{"formula": "a free-standing (101) film of 8 cation layers cut from polar orthorhombic (Pca21) ZrO2", "case": "polar axis c, with 2 × (O replaced by 2 F) on each face per 37 Å² cell", "xc": "r2SCAN on r2SCAN+rVV10 geometries", "remark": "not checked against measurements; it may have no barrier to the lower form; only metastable", "vacuum level step across the film (positive-polarization side minus negative-polarization side) [eV]": -2.47}
{"formula": "substrate-free Hf₀.₅Zr₀.₅O₂ film with a thickness of 5 cation layers, cut parallel to the (111) plane of the polar Pca21 crystal", "case": "polar axis c, Hf and Zr in alternate planes, with 1 × (O replaced by N on the positive face and H⁺ added on the negative face) per 45 Å² cell", "xc": "r2SCAN+rVV10", "remark": "not checked against measurements; sensitive to the arrangement of H", "vacuum level step across the film (positive-polarization side minus negative-polarization side) [eV]": 0.71, "ionisation energy change ΔIE from the bare film (bulk band-edge reference, two-face average) [eV]": -0.54}
{"formula": "a free-standing (011) film of 5 cation layers cut from polar orthorhombic (Pmn21) HfO2", "case": "indexed on a 3.4 × 5.1 × 3.8 Å cell, with 1 × (OH⁻ added on the positive face and H⁺ added on the negative face) per 43 Å² cell, faces named by its polarization as cut", "xc": "r2SCAN+rVV10", "remark": "not checked against measurements; the film left that phase as it relaxed, and what it became depends on the search; sensitive to the arrangement of H", "vacuum level step across the film (positive-polarization side minus negative-polarization side) [eV]": -1.17}